DFT results

When Bi2Te2ICl [#156] is calculated with PET-MAD-S 1.6+D3(BJ) (machine-learned potential), the cell volume per atom is 35.3 Å³ per atom. We ran PET-MAD-S 1.6 (machine-learned potential) on MoRu4Al3 [#65] (Cmmm order with 42% unlike pairs) and found that its cell volume per atom is 13.7 Å³ per atom.